RbTlHfF6 [P312]; vdW-DF3-opt2; average electron effective mass 1.26 m₀
tin(II) bromide [C2/m]; vdW-DF-cx; minimum optical phonon frequency ω_min at the Γ point (imaginary modes negative) 29.45 1/cm